Calculated properties

bixbyite Y₂O₃, Si_Y, -1 charge state, on the yttrium site with 6 oxygen neighbors between 2.25 and 2.33 Å
functional: r²SCAN
remark: such values missed their lab check, which had only other elements
initial-state Y 3d binding-energy shift from the perfect crystal (one atom 3.4 Å from the defect's centre, the 3rd highest in value of 3 sorts there): -0.20 eV
initial-state Y 3d binding-energy shift from the perfect crystal (one atom 3.4 Å from the defect's centre, the 2nd highest in value of 3 sorts there): -0.11 eV
initial-state Y 3d binding-energy shift from the perfect crystal (one atom 3.4 Å from the defect's centre, the highest in value of 3 sorts there): 0.04 eV
initial-state Y 3d binding-energy shift from the perfect crystal (one atom 3.5 Å from the defect's centre): -0.28 eV
initial-state Y 3d binding-energy shift from the perfect crystal (one atom 3.6 Å from the defect's centre, the lower in value of 2 sorts there): -0.18 eV
initial-state Y 3d binding-energy shift from the perfect crystal (one atom 3.6 Å from the defect's centre, the higher in value of 2 sorts there): -0.07 eV